Calculated properties

formula; symmetry; method; remark; energy of mixing from GaSb and GaP in the F-43m structure [meV/atom]
Ga2SbP; No. 115; PBE0; doubtful: it includes the strain energy of another functional's geometry; 74.88